DFT results

Task: estimate the DD-r2SCAN result for Al on Hf's site in monoclinic HfO2 [P21/c] (net spin 2 μB at charge +1 and 1 μB at charge 0) (remark: the same atoms are lower as another defect; such values missed their lab check).
Answer: effective phonon frequency ħΩ for charge state +1 in the +1/0 configuration coordinate diagram 28 meV, relaxation energy in charge state 0, from the equilibrium geometry of charge state +1 1.30 eV, S (q = 0, from the q = +1 geometry) 36, effective phonon frequency ħΩ for charge state 0 in the +1/0 configuration coordinate diagram 31 meV and 0 K emission peak width (FWHM) for capture of a CBM electron by the +1 charge state 0.54 eV